rev-vdW-DF2 predicts that an ordered monolayer of the thiol C4H10S (R-SH → RS* + ½ H2, R = butyl) on (111) face of bare silver (3.97 molecules per nm², 2 per cell) (remark: this kind of calculation missed its lab check; without the metal adatoms that real thiolates bind; such tilts were far too large) has an average chain tilt angle with respect to the surface normal of 44.5 deg.
RPBE gives diffusion of the interstitial O along the Σ5 (310)[001] symmetric tilt grain boundary in CsCl-type RuAl (remark: not checked against measurements) a defect segregation energy, E_seg, from the RuAl bulk to the boundary (negative for attraction) of -1.74 eV.